DFT results

crystal  theory  remark  vacuum-referenced Zr 3d5/2 XPS binding energy of the interior component at a depth of roughly 5 Å (calibrated to a single measured peak) [eV]
bare (001) surface of monoclinic ZrO2  PBEsol ΔSCF on r²SCAN+rVV10 geometries  its lab check passed, but had no case like this; the surface is metastable, as it has a lower form; its calibration, in a metal, may not carry over  186.89